First-principles data

1. Ta2Mo2S3Te5 [P3m1], on the lattice of Mo2V2S3Te5: DFT-LDA electronic density of states near the Fermi level (within about 0.4 eV) 0.497 states/eV per atom, max. atomic spin moment m_s 0.000 μ_B
2. PtPdLaGe2 [F222], I-4m2 order: r2SCAN meta-GGA electronic density of states near the Fermi level (within about 0.4 eV) 0.577 states/eV per atom